First-principles data

When Ce3Co8P6 (Cmmm) is calculated with r²SCAN, the volume per atom is 14 Å3/atom.